HgAuPS4 (C2) by r2SCAN+D4 → net spin moment 0.0 μ_B/atom
Na2Pt3Se4 (Fmmm) by r2SCAN+rVV10 → net spin moment 0.0 μ_B/atom